Computed values

Task: estimate the DFT-r2SCAN result for ScAl2N3 (space group Imm2).
Answer: directional harmonic mean hole mass ⟨1/m_h*⟩⁻¹ 2.146 m0

Task: estimate the MS1 result for Al3GaS4Te2 (space group Cm, no. 8).
Answer: directional harmonic mean hole mass ⟨1/m_h*⟩⁻¹ 1.845 m0 and ΔH_mix relative to Ga2S2Te (I41md) and Al2S2Te (I41md) -0.915 meV per atom

Q: What does DFT-r2SCAN give for BiMg4N6P (space group Cm, no. 8) (remark: doubtful)?
A: The directional harmonic mean hole mass ⟨1/m_h*⟩⁻¹ is 1.600 m0.

Q: What does DFT-PBEsol give for Zn5S3Te2 (space group I-4m2) (remark: doubtful)?
A: The directional harmonic mean hole mass ⟨1/m_h*⟩⁻¹ is 0.276 m0.

Q: What does DFT-PBEsol give for MgCdZn2Te4 (space group R3m)?
A: The directional harmonic mean hole mass ⟨1/m_h*⟩⁻¹ is 0.228 m0, the modulus of rigidity (Hill average) is 16.57 GPa, the Young's modulus (Voigt–Reuss–Hill average) is 44.08 GPa, the second-order elastic constant C11 is 68.61 GPa and the second-order elastic constant C12 is 30.47 GPa.

Task: estimate the DFT-PBEsol result for As2BaO11Ta2 (space group R-3m, no. 166) (remark: doubtful).
Answer: directional harmonic mean hole mass ⟨1/m_h*⟩⁻¹ 1.521 m0

Task: estimate the rVV10 result for InAl3P3Sb (space group P3m1) (remark: doubtful: the gap is so narrow that the bands may be inverted).
Answer: directional harmonic mean hole mass ⟨1/m_h*⟩⁻¹ 0.246 m0

Q: What does PBEsol+SOC give for H2K2S (space group C2/c, no. 15) (remark: doubtful)?
A: The directional harmonic mean hole mass ⟨1/m_h*⟩⁻¹ is 3.173 m0.

Task: estimate the DFT-HSE06 result for Br5Fr2NbSe (space group I4mm, no. 107) (remark: doubtful).
Answer: directional harmonic mean hole mass ⟨1/m_h*⟩⁻¹ 1.994 m0

Q: What does DFT (LDA) give for H4Li4O3S (space group Pm, no. 6)?
A: The directional harmonic mean hole mass ⟨1/m_h*⟩⁻¹ is 1.129 m0.

Q: What does TM give for Ba2CdH6 (space group P-3m1)?
A: The directional harmonic mean hole mass ⟨1/m_h*⟩⁻¹ is 0.617 m0.

Q: What does r2SCAN+SOC give for Cu4S2Te2Ti (space group Fmm2, no. 42) (remark: doubtful)?
A: The directional harmonic mean hole mass ⟨1/m_h*⟩⁻¹ is 0.731 m0.

Task: estimate the DFT-r2SCAN result for AlLi2S3SeY (space group Pm, no. 6).
Answer: directional harmonic mean hole mass ⟨1/m_h*⟩⁻¹ 0.512 m0

Task: estimate the DFT-r2SCAN result for Cd5Se4Te2Zn (space group P3m1, no. 156).
Answer: directional harmonic mean hole mass ⟨1/m_h*⟩⁻¹ 0.278 m0

Task: estimate the DFT-r2SCAN result for GaAl4Sb5 (space group I-4).
Answer: directional harmonic mean hole mass ⟨1/m_h*⟩⁻¹ 0.177 m0

Q: What does DFT-PBEsol give for Mg4O5Zn (space group Immm, no. 71)?
A: The directional harmonic mean hole mass ⟨1/m_h*⟩⁻¹ is 2.124 m0, the modulus of rigidity (Hill average) is 112.3 GPa, the Young's modulus (Voigt–Reuss–Hill average) is 274.9 GPa, the VRH Poisson's ratio is 0.224 and the longitudinal wave speed c_L in a polycrystal is 8.590 km s⁻¹.

Task: estimate the DFT-PBEsol result for Sc2In2Al3N7 (space group R3m).
Answer: directional harmonic mean hole mass ⟨1/m_h*⟩⁻¹ 0.620 m0, modulus of rigidity (Hill average) 139.7 GPa, Young's modulus (Voigt–Reuss–Hill average) 345.4 GPa, second-order elastic constant C11 420.6 GPa and second-order elastic constant C12 134.6 GPa

Q: What does HSEsol give for As4Ga2In3P (space group Cm, no. 8)?
A: The directional harmonic mean hole mass ⟨1/m_h*⟩⁻¹ is 0.119 m0 and the ΔH_mix relative to Ga5As4P (Imm2) and In5As4P (Imm2) is 18.41 meV per atom.

Task: estimate the SCAN+rVV10 result for Pb5S4Te (space group I-4m2, no. 119).
Answer: directional harmonic mean hole mass ⟨1/m_h*⟩⁻¹ 0.564 m0

Q: What does DFT-r2SCAN give for MgMn3OTe3 (space group C2, no. 5)?
A: The directional harmonic mean hole mass ⟨1/m_h*⟩⁻¹ is 0.582 m0, the maximum phonon frequency at Γ (simulation cell) is 415.5 cm⁻¹ and the highest spin magnetic moment among all atomic sites is 4.374 Bohr magnetons.

Q: What does DFT-r2SCAN give for Mg4O8SiSn (space group F-43m, no. 216) (remark: doubtful)?
A: The directional harmonic mean hole mass ⟨1/m_h*⟩⁻¹ is 2.033 m0.

Task: estimate the r2SCAN+D3(BJ) result for Ga2O7Si2 (space group C2/m, no. 12).
Answer: directional harmonic mean hole mass ⟨1/m_h*⟩⁻¹ 1.603 m0

Task: estimate the DFT-PBEsol result for BiNaSTe (space group R3m, no. 160) (remark: doubtful).
Answer: directional harmonic mean hole mass ⟨1/m_h*⟩⁻¹ 0.626 m0

Q: What does DFT-r2SCAN give for Ge5HfN8 (space group F-43m, no. 216)?
A: The directional harmonic mean hole mass ⟨1/m_h*⟩⁻¹ is 0.812 m0, the maximum phonon frequency at Γ (simulation cell) is 950.6 cm⁻¹ and the ΔH_mix relative to Ge3N4 (Fd-3m) and Hf3N4 (Fd-3m) is 102.6 meV per atom.

Task: estimate the DFT-r2SCAN result for KS2Sc (space group P-3m1, no. 164).
Answer: directional harmonic mean hole mass ⟨1/m_h*⟩⁻¹ 0.521 m0

Task: estimate the DFT-PBEsol result for Ga2InN4Y (space group I-4, no. 82).
Answer: directional harmonic mean hole mass ⟨1/m_h*⟩⁻¹ 1.278 m0, modulus of rigidity (Hill average) 51.21 GPa, Young's modulus (Voigt–Reuss–Hill average) 137.9 GPa, second-order elastic constant C11 207.0 GPa and second-order elastic constant C12 126.1 GPa

Task: estimate the rVV10 result for Cl6Hg2Mg (space group C2/m, no. 12) (remark: doubtful).
Answer: directional harmonic mean hole mass ⟨1/m_h*⟩⁻¹ 2.947 m0

Q: What does vdW-DF-cx give for Nb2O7Sr2 (space group C2/m, no. 12) (remark: doubtful)?
A: The directional harmonic mean hole mass ⟨1/m_h*⟩⁻¹ is 1.764 m0.

Q: What does DFT-r2SCAN give for S2SeY2 (space group C2/c, no. 15) (remark: doubtful)?
A: The directional harmonic mean hole mass ⟨1/m_h*⟩⁻¹ is 0.831 m0.

Q: What does DFT-r2SCAN give for Rb2CaThS4 (space group P2/m)?
A: The directional harmonic mean hole mass ⟨1/m_h*⟩⁻¹ is 1.253 m0.

Q: What does DFT-r2SCAN give for AuLi5O2Te (space group P4/mmm, no. 123) (remark: doubtful)?
A: The directional harmonic mean hole mass ⟨1/m_h*⟩⁻¹ is 0.467 m0.

Task: estimate the DFT-r2SCAN result for CuI2Rb3 (space group Immm, no. 71) (remark: doubtful).
Answer: directional harmonic mean hole mass ⟨1/m_h*⟩⁻¹ 2.773 m0